We ran G0W0@r2SCAN on HfSc<sub>2</sub>Se<sub>4</sub> in Cmmm and found that its inelastic lifetime τ of 2 eV electrons in the G0W0 approximation is 2.0 fs, its G0W0 electron inelastic mean free path at 2 eV is 0.5 nm, its G0W0 electron inelastic mean free path at 5 eV is 0.7 nm, its G0W0 quasiparticle lifetime of holes 2 eV below the Fermi level is 24.0 fs and its hole λ<sub>inel</sub> (2 eV, G₀W₀) is 7.6 nm. We ran G0W0@r2SCAN on Zr4TlC3 in R-3m and found that its inelastic lifetime τ of 2 eV electrons in the G0W0 approximation is 9.2 fs, its G0W0 electron inelastic mean free path at 2 eV is 4.0 nm, its G0W0 electron inelastic mean free path at 5 eV is 0.7 nm, its G0W0 quasiparticle lifetime of holes 2 eV below the Fermi level is 13.5 fs and its hole λ<sub>inel</sub> (2 eV, G₀W₀) is 4.2 nm.